With Boltzmann equation in r²SCAN, we obtain for ZnMg14SrO16 in I4/mmm a ratio of largest to smallest principal lattice thermal conductivity at 300 K from the phonon Boltzmann equation at the r²SCAN level of 1.02, a lattice thermal conductivity along the least conductive direction at 300 K (BTE, r2SCAN) of 9.58 W/(m·K), a mean phonon Γ/ω at 300 K (r2SCAN BTE) of 1.52 %, a Tr(κL)/3 at 300 K from DFT (r2SCAN) and the Boltzmann transport equation of 9.65 W/(m·K) and an isotropically averaged lattice contribution to the thermal conductivity for a crystallite size of 20 nm at 300 K (DFT, r2SCAN) of 3.86 W/(m·K). With DFT (r2SCAN), we obtain for pyrochlore Y2Ge2O7 in Fd-3m a κL along the highest-κ direction at 300 K (r2SCAN, BTE) of 7.61 W/(m·K). Calculations on HgKSb in P63/mmc with r²SCAN+rVV10 yield a density of 5.99 g/cc, an E_hull (compound itself excluded from the hull) of -53 meV per atom, a cohesive energy Ec of 1.93 eV atom⁻¹ and a DOS at the Fermi level of 0.03 per eV per atom. Calculations on a Cr2Nb4Si5(001) slab in Ibam (no spin) with DFT (PBEsol) yield a WF of 4.2 eV.